First-principles data

HSE06 hybrid DFT gives a tellurium substitutional on oxygen in monoclinic HfO2 (O site with Hf coordination number 4 and average bond distance 2.20 Å, supercell moment 1 μB for charge +5, 0 μB for charge +4, metastable atomic arrangement for charge +5) (remark: it has rearranged away from the named sites; one charge is never the lowest (negative U); an unsure charge correction; the host also self-traps holes; such barriers missed their lab check, and real ones can be far lower) a classical hole trapping barrier from configuration-coordinate potential energy curves, defect charge +4 before capture of 0.01 eV and a Marcus hole-capture barrier, q = +4 of 0.02 eV.